[DFT (r2SCAN)] Zn₂Ni₃Mg (P4/mmm): 450 nm reflectance = 41 %, 550 nm reflectance = 57 %, 633 nm reflectance = 63 %, 650 nm reflectance = 64 %
[DFT (r2SCAN)] Hf3NbIn2 (Cmmm): minimum hafnium–indium bond distance d_min = 2.98 angstrom, minimum hafnium–niobium bond distance d_min = 3.00 angstrom
[DFT (r2SCAN)] SnIn₃Cu₈ (P3m1): mean atoms-in-molecules (AIM) basin volume for Cu = 13.1 Å³, mean atoms-in-molecules (AIM) basin volume for In = 17.8 Å³, mean atoms-in-molecules (AIM) basin volume for Sn = 19.8 Å³
[r2SCAN+rVV10 shifted to the HSE06 gap] C₁₂H₁₀Cl₂N₆S₂Zn (C2/c): refractive index for 589 nm light polarised parallel to the b-axis = 1.90, n (λ = 589 nm, E at 26° to a) = 1.90, 589 nm refractive index for polarization 38° off the c-axis = 2.29
[DFT (r2SCAN)] ZnNi₂Y₂ (C2/c): bandwidth of hyperbolic dispersion = 0.00 eV, average imaginary part of the interband relative permittivity (800–2500 nm) = 44
[DFT (r2SCAN)] Y7Zr (Fm-3m): ħω_p = 2.01 eV, vF,rms = 1.92 ×10⁵ m/s, product of electrical resistivity ρ and carrier mean free path λ = 25.8 ×10⁻¹⁶ Ω m²
[DFT (r2SCAN)] BaPbB₂O₆ (R-3): C15 = -13.4 GPa
[DFT (r2SCAN)] TaGaPbO₅ (C2/c): formation enthalpy = -2.37 eV per atom
[DFT (r2SCAN)] Pd₂Ni₇Fe (P2/m): ħω_p = 5.16 eV, vF,rms = 3.56 ×10⁵ m/s, product of electrical resistivity ρ and carrier mean free path λ = 9.41 ×10⁻¹⁶ Ω m², ωp,min = 4.38 eV, maximum Drude plasma frequency = 6.13 eV, ρλ along the most favorable axis = 5.92 ×10⁻¹⁶ Ω m²
[DFT (r2SCAN)] Zn₇Pt₃ (C2/m): color coordinate L* = 82, redness (a*) = 5, colour coordinate b* = 9, CIELAB chroma C* = 10
[DFT (r2SCAN)] V5Se2S2 (C2/m): Pugh's ratio B/G = 1.20, longitudinal wave velocity = 4.87 km/s, shear sound velocity = 3.06 km/s, mean acoustic wave velocity = 3.37 km/s, ΘD = 391 K, κph,min = 0.93 W m⁻¹ K⁻¹
[r2SCAN+rVV10] SnCa₂S (R-3m): ε″ (interband, 0.5 eV) = 0.00, ε″ (interband, 0.75 eV) = 0.02, ε″ (interband, 1 eV) = 0.37, ε″ (interband, 1.25 eV) = 1.6, ε″ (interband, 1.5 eV) = 14, ε″ (interband, 2 eV) = 5.3
[r2SCAN+rVV10] Re₂Cs₃OCl₁₀ (I4/mmm): max. atomic-sphere spin moment ms = 1.02 μB
[DFT (r2SCAN)] Pd₆VHf (P4/mmm): electronic DOS at the Fermi energy = 0.29 per eV per atom
[r2SCAN+U] V₃O₅F₃ (Cc): bulk elastic modulus = 63 GPa
[r2SCAN+U] Ti₁₃O₂₂ (P-1): net magnetization = 0.00 μB/atom
[r2SCAN+U] TcCr₂AsO₆ (P1): formation enthalpy = -1.68 eV per atom
[DFT (r2SCAN)] BaIr2In3 (Cmcm): real part of the dielectric function at 633 nm = -1.6, dielectric loss factor ε″ at 633 nm wavelength = 10
[hybrid DFT (HSE06)] Cs4Pm3TmS8 (R-3m) (remark: 4f levels left out): theoretical bandgap energy = 2.96 eV
[DFT (r2SCAN)] Pd₃Li₄ (I4/mmm): Pd 4d PDOS at EF (states/eV/Pd atom) = 0.12
[DFT (r2SCAN)] Al₃GaIr₄ (P4/mmm): ρ × λ (worst axis) = 24.3 ×10⁻¹⁶ Ω m²
[DFT (r2SCAN)] Al₃Pd₂Rh (P4/mmm): ε″ (interband, 3 eV) = 6.7, ε″ (interband, 5 eV) = 5.3
[r2SCAN+rVV10] PdBa₃ (Cmcm): mean atoms-in-molecules (AIM) basin volume for Ba = 45.0 Å³, mean atoms-in-molecules (AIM) basin volume for Pd = 44.1 Å³
[r2SCAN+U] SrFeP₂O₈ (P-1): C24 = -16.3 GPa, C25 = 12.0 GPa, C26 = 0.9 GPa, C34 = -5.4 GPa, C35 = 7.3 GPa, C36 = -0.7 GPa